Computed values

We ran r²SCAN+rVV10 on Na2GeS3 (Cc) and found that its mean atomic volume is 22.6 Å³ per atom.

We ran r2SCAN on Li3NiGa2 (P3m1) and found that its formation energy per atom is -0.29 eV/atom.